First-principles data

With v2-sregTM, we obtain for Ni3Pd2Mn2 (space group C2/m) a calculated VBM–CBM gap of 0.0 eV. With PBEsol, we obtain for GaFeO4 (space group I41md) ((001) biaxial strain, ε = +0.8%) a cell volume per atom of 10 Å³/atom. With PBEsol, we obtain for Co5Zr (space group F-43m) (under uniaxial strain of -2.4% in the [111] direction) a lattice parameter a of 6.601 Å, a theoretical density of 8.919 g/cm³, an average nearest-neighbor distance of 2.429 Å, a shortest bond length from Zr to its first coordination sphere of 2.714 Å, a longest Zr–X distance (X = first-shell neighbor) of 2.872 Å and a ⟨ε⊥⟩ of 0.775 %. Calculations on LaCa2PO6 (space group P21/c) with PBEsol yield a cell volume per atom of 12 Å³/atom. Calculations on HgAu2SiSSe3 (space group Cm) with r²SCAN-L yield a harmonic mean of the directional hole effective masses of 0.520 m_e. Calculations on BiAgRbCs (space group Amm2) with HSE06 yield a bulk modulus of 13 GPa. Calculations on In4AgY5 (space group P4/mmm) with r2SCAN yield a density of states within about 0.2 eV of the Fermi energy of 0.607 states/eV per atom. Calculations on Ni2Au3Sr (space group P6/mmm) with SevenNet-0 (machine-learned potential) yield a formation energy from the elements of -0.3 eV atom⁻¹. With BEEF-vdW, we obtain for C20H16Br4InS8Se8 (space group P-1) a density of states within about 0.4 eV of the Fermi energy of 0.071 states/eV per atom. With WC, we obtain for Pb4O2TeSe (space group Amm2) an electron band mass of 0.40 m_e. With PBEsol+D3(BJ), we obtain for ordered Hg0.5Mg0.5S0.75Te0.25 (space group P4mm) (cell parameters taken from Hg2Cd2S3Te) a density of states within about 0.2 eV of the Fermi energy of 0.182 states/eV per atom. With GFN1-xTB (tight binding), we obtain for Pt6Se (space group R-3m) a lowest optical phonon frequency at Γ (imaginary shown as negative) of -48.51 1/cm. Calculations on La4IrO7 (space group C2/m) (at 8 GPa) with r2SCAN yield a longest O–X distance (X = first-shell neighbor) of 2.480 Å and a volume change of -5.679 %. Calculations on ZnFe6Ge (space group P4/mmm) with r2SCAN yield a density of states within about 0.2 eV of the Fermi energy of 0.412 states/eV per atom, a spin polarization near EF of -41.18 % and a largest local spin magnetic moment μ_spin of 2.688 μ_B. With HSE06, we obtain for InCa2 (space group I4/mmm) (remark: doubtful) a density of states within about 0.2 eV of the Fermi energy of 0.534 states/eV per atom. Calculations on orpiment (arsenic trisulfide) (+2% biaxial strain parallel to (010), zero out-of-plane strain) with rev-vdW-DF2 yield a harmonic mean of the directional hole effective masses of 0.856 m_e, an elastic strain energy of 4.534 meV/atom and a mean biaxial stress (tension positive) of 1.591 GPa. Calculations on Ti6MoCu (space group Pmmm) with LDA yield a density of states within about 0.4 eV of the Fermi energy of 1.357 states/eV per atom. With LDA, we obtain for C8H12 (space group C2/c) (at 4 GPa) an electron band mass of 1.13 m_e. With HSE06, we obtain for Ge6Se5Te (space group C2/m) (under an applied pressure of 4 GPa) a calculated VBM–CBM gap of 0.0 eV. Calculations on barium zincate (space group P3121) with r2SCAN yield a harmonic mean of the directional hole effective masses of 2.080 m_e. Calculations on NiIr7Ge4 (space group C2/m) with r2SCAN (remark: doubtful: it includes the strain energy of another functional's geometry) yield a formation energy from the elements of -0.1 eV atom⁻¹. With PET-OMat-S (machine-learned potential), we obtain for Ni5PdPtRu (space group P4/mmm) a bulk modulus of 189 GPa. With PBE0, we obtain for ferrous pyrophosphate (space group C2/m) a largest local spin magnetic moment μ_spin of 3.522 μ_B. Calculations on PtRh6Cr (space group P4/mmm) with MS-PBEl yield a density of states within about 0.2 eV of the Fermi energy of 1.077 states/eV per atom, a spin polarization near EF of 13.09 % and a largest local spin magnetic moment μ_spin of 2.342 μ_B. Calculations on GaCr4 (space group I4/m) (cell parameters taken from Fe4Ga) with PBEsol yield an average nearest-neighbor distance of 2.450 Å and a ⟨d⟩ from the Cr site to its 12 NNs of 2.548 Å. With ωB97X, we obtain for BiGa2Sb (space group P-4m2) (P-4m2 atomic arrangement with 33% mixed pairs) a calculated VBM–CBM gap of 2.4 eV. Calculations on PtGe2O4 (space group P21/c) with CAM-B3LYP yield a calculated direct band gap of 4.745 eV and an optical transition energy (median) of 10.55 eV. Calculations on ordered Sn0.5Si0.5O2 (space group P312) ((0001) biaxial strain, ε = +3%) with HSE06+BSE yield an EB of the lowest-lying direct exciton of 0.993 eV and a real part of the complex refractive index at 589 nm with excitonic effects of 1.674. Calculations on MnB2 (space group P6/mmm) (-1.2% uniaxial strain along [0001]) with LDA yield a magnetic moment of 0.0 μB/atom. As measured, unstrained MnB2 (AlB2 type, P6/mmm) has a saturation moment per atom of 0.0833 μB (bulk magnetic measurements). With r²SCAN+D3(BJ), we obtain for La2CCl2 (space group P-3m1) a cell volume per atom of 26 Å³/atom. With HSE06, we obtain for Na2MgHgF6 (space group R3) (R3 order with 46% unlike pairs) a relative energy vs. the R3 ordering with 100% heteroatomic pairs of 12.39 meV/atom. Calculations on NiTiCl6 (space group P-31m) with HLE16 yield a magnetic moment of 0.2 μB/atom.